Simulation summary

At the DFT-r2SCAN level, a neutral K vacancy in K2PtCl4 (P4/mmm) (28-atom cell) shows a mean outward shift of the defect site's first shell of neighbours of 0.060 Å and a largest shift of a host atom of 0.152 Å. According to DFT (LDA), a neutral tin antisite on the germanium site (Sn_Ge) (site 4 of 5) in monoclinic SnSi4Ge5 (Cm, no. 8) (periodic cell with 30 atoms) has a mean outward shift of the defect site's first shell of neighbours of 0.129 Å and a largest shift of a host atom of 0.134 Å. According to DFT-PBE, a neutral manganese monovacancy (V_Mn) in tetragonal Mg3MnTe4 (P-4m2, no. 115) (periodic cell with 32 atoms) has a mean outward shift of the defect site's first shell of neighbours of 0.002 Å and a largest shift of a host atom of 0.100 Å. According to DFT-PBE, a neutral Zr vacancy in ZrOs2 (P63/mmc) (36-atom cell) has a mean outward shift of the defect site's first shell of neighbours of -0.039 Å and a largest shift of a host atom of 0.238 Å. According to DFT-PBEsol, a neutral germanium monovacancy (V_Ge) in rhombohedral Si2CGe (R3m, no. 160) (periodic cell with 28 atoms) has a mean outward shift of the defect site's first shell of neighbours of -0.362 Å and a largest shift of a host atom of 0.518 Å. According to PBE+D3(BJ), a neutral sulfur monovacancy (V_S) (site 7 of 8) in trigonal NbW2MoS8 (P3m1, no. 156) (periodic cell with 36 atoms) has a mean outward shift of the defect site's first shell of neighbours of -0.023 Å and a largest shift of a host atom of 0.030 Å. According to DFT-PBE, a neutral Y-on-Au antisite in YAuO2 (P63/mmc) (under -1.5% of biaxial strain in the (0001) plane, 32-atom cell) has a mean outward shift of the defect site's first shell of neighbours of 0.087 Å and a largest shift of a host atom of 0.170 Å. According to DFT-PBEsol, a neutral magnesium antisite on the lead site (Mg_Pb) in tetragonal MgPbO2 (P4/nmm, no. 129) (periodic cell with 32 atoms) has a mean outward shift of the defect site's first shell of neighbours of -0.011 Å and a largest shift of a host atom of 0.095 Å. At the DFT-r2SCAN level, a neutral silver antisite on the zinc site (Ag_Zn) in hexagonal ZnAg3 (P6_3/mmc, no. 194) (periodic cell with 24 atoms) shows a mean outward shift of the defect site's first shell of neighbours of 0.026 Å and a largest shift of a host atom of 0.030 Å. At the DFT (LDA) level, a neutral zirconium monovacancy (V_Zr) (site 1 of 2) in trigonal HfZrMoN3 (P3m1, no. 156) (periodic cell with 48 atoms) shows a mean outward shift of the defect site's first shell of neighbours of 0.046 Å and a largest shift of a host atom of 0.072 Å. According to rev-vdW-DF2, a neutral sulfur monovacancy (V_S) in trigonal Mo2STe3 (P3m1, no. 156) (periodic cell with 24 atoms) has a mean outward shift of the defect site's first shell of neighbours of 0.016 Å and a largest shift of a host atom of 0.116 Å. At the DFT-PBEsol level, a neutral nitrogen monovacancy (V_N) in rhombohedral ZnSiN2 (zinc silicon nitride) (R-3m, no. 166) (periodic cell with 28 atoms) shows a mean outward shift of the defect site's first shell of neighbours of 0.096 Å and a largest shift of a host atom of 0.254 Å. At the DFT-PBEsol level, a neutral carbon monovacancy (V_C) (next to 1 Hf and 5 Ta) in triclinic HfTaCN (P1, no. 1) (periodic cell with 24 atoms) shows a mean outward shift of the defect site's first shell of neighbours of 0.047 Å and a largest shift of a host atom of 0.103 Å. At the DFT-PBE level, a neutral Ru vacancy in MgRuSn4 (I4/mcm) (24-atom cell) shows a mean outward shift of the defect site's first shell of neighbours of -0.018 Å and a largest shift of a host atom of 0.047 Å. At the DFT-r2SCAN level, a neutral zinc monovacancy (V_Zn) (site 1 of 2) in hexagonal CdZn2O3 (P6_3mc, no. 186) (periodic cell with 48 atoms) shows a mean outward shift of the defect site's first shell of neighbours of 0.187 Å and a largest shift of a host atom of 0.197 Å. At the DFT-PBEsol level, a neutral indium monovacancy (V_In) in tetragonal In2AlSb3 (I-4m2, no. 119) (periodic cell with 30 atoms) shows a mean outward shift of the defect site's first shell of neighbours of -0.499 Å and a largest shift of a host atom of 0.565 Å. According to r2SCAN+D3(BJ), a neutral sulfur monovacancy (V_S) (site 7 of 7) in trigonal NbW3S7Se (P3m1, no. 156) (periodic cell with 36 atoms) has a mean outward shift of the defect site's first shell of neighbours of 0.162 Å and a largest shift of a host atom of 0.356 Å. At the DFT-PBE level, a neutral P-on-Ga antisite (site 5 of 5) in Ga5PAs4 (Cm) (30-atom cell) shows a mean outward shift of the defect site's first shell of neighbours of 0.036 Å and a largest shift of a host atom of 0.064 Å. At the DFT-r2SCAN level, a neutral nitrogen monovacancy (V_N) (next to 6 Sc) in rhombohedral Sc3AlN4 (R-3m, no. 166) (periodic cell with 32 atoms) shows a mean outward shift of the defect site's first shell of neighbours of 0.057 Å and a largest shift of a host atom of 0.061 Å. At the DFT-r2SCAN level, a neutral S vacancy in Rb2MnS2 (Ibam) (30-atom cell) (remark: not the ground state) shows a mean outward shift of the defect site's first shell of neighbours of -0.149 Å and a largest shift of a host atom of 0.161 Å. At the DFT-PBEsol level, a neutral potassium monovacancy (V_K) in cubic K4Br3Cl (Im-3m, no. 229) (periodic cell with 32 atoms) shows a mean outward shift of the defect site's first shell of neighbours of 0.112 Å and a largest shift of a host atom of 0.237 Å. According to DFT-r2SCAN, a neutral B vacancy (site 7 of 9) in B12P6As3BiSb2 (Pm) (24-atom cell) has a mean outward shift of the defect site's first shell of neighbours of -0.024 Å and a largest shift of a host atom of 0.234 Å. According to DFT-PBEsol, a neutral Cd vacancy (next to 2 S and 4 Se) in Cd2SSe (P4/mmm) (32-atom cell) has a mean outward shift of the defect site's first shell of neighbours of 0.107 Å and a largest shift of a host atom of 0.191 Å. According to PBE+D3(BJ), a neutral selenium monovacancy (V_Se) (next to 3 Mo) in trigonal TaMoS2Se2 (P3m1, no. 156) (periodic cell with 24 atoms) has a mean outward shift of the defect site's first shell of neighbours of -0.030 Å and a largest shift of a host atom of 0.045 Å. According to DFT-PBEsol, a neutral aluminum antisite on the gallium site (Al_Ga) (6-fold site) in monoclinic InGa2AlO6 (Cm, no. 8) (periodic cell with 30 atoms) has a mean outward shift of the defect site's first shell of neighbours of -0.059 Å and a largest shift of a host atom of 0.087 Å. At the DFT-PBE level, a neutral cadmium monovacancy (V_Cd) in orthorhombic ScCdInO4 (Imma, no. 74) (periodic cell with 28 atoms) shows a mean outward shift of the defect site's first shell of neighbours of 0.133 Å and a largest shift of a host atom of 0.161 Å. At the DFT-PBE level, a neutral boron monovacancy (V_B) (5-fold site) in orthorhombic LaB4C2 (Amm2, no. 38) (periodic cell with 28 atoms) shows a mean outward shift of the defect site's first shell of neighbours of 0.077 Å and a largest shift of a host atom of 0.253 Å. At the DFT-r2SCAN level, a neutral tellurium monovacancy (V_Te) in rhombohedral Pb2STe (R-3m, no. 166) (periodic cell with 28 atoms) shows a mean outward shift of the defect site's first shell of neighbours of -0.111 Å and a largest shift of a host atom of 0.148 Å. According to DFT-r2SCAN, a neutral silicon monovacancy (V_Si) (site 8 of 8) in triclinic Si2GeN4 (P1, no. 1) (periodic cell with 28 atoms) has a mean outward shift of the defect site's first shell of neighbours of 0.097 Å and a largest shift of a host atom of 0.250 Å. According to DFT-PBE, a neutral indium monovacancy (V_In) in trigonal InAl3P4 (P3m1, no. 156) (periodic cell with 32 atoms) has a mean outward shift of the defect site's first shell of neighbours of -0.192 Å and a largest shift of a host atom of 0.308 Å. According to r2SCAN+D3(BJ), a neutral hafnium monovacancy (V_Hf) in trigonal HfTiSe4 (P-3m1, no. 164) (periodic cell with 24 atoms) has a mean outward shift of the defect site's first shell of neighbours of -0.002 Å and a largest shift of a host atom of 0.033 Å. At the DFT-PBE level, a neutral molybdenum antisite on the tantalum site (Mo_Ta) in orthorhombic TaMo2N3 (Pmm2, no. 25) (periodic cell with 24 atoms) shows a mean outward shift of the defect site's first shell of neighbours of 0.009 Å and a largest shift of a host atom of 0.033 Å.